Calculated properties

MVS predicts that MnGe4 [Fmmm] has a net magnetization of 0.00 μB/atom.

r2SCAN+rVV10 predicts that Ba4Co2AuZn [P-6m2] has a net magnetization of 0.40 μB/atom.